Computed values

Within r²SCAN, SrLaIn in P6₃/mmc is found to have a −Re(ε)/Im(ε) at a wavelength of 633 nm of 0.23, an opaque-surface solar absorptance α_sol of 45 %, a daylight transmittance of a 10 nm film of 29 %, a hyperbolic spectral bandwidth Δ(ħω) of 0.00 eV and a mean imaginary part of the interband dielectric function from 800 to 2500 nm of 30.

Na₂SnGeBr₆ in R3 was studied in r2SCAN+rVV10, where its NN Ge–Br separation equals 2.59 Å, its NN Sn–Br separation equals 2.78 Å and its NN Na–Br separation equals 2.87 Å.